Compound, Space group, Case, Method, W solution enthalpy [eV], Solution energy of W at the solubility limit [eV], V(cell with one W solute) − V(pristine cell) [Å^3]
Ti2Si, "I4/mcm, no. 140", isolated W solute atom, r2SCAN, 0.40, 0.50, -3.1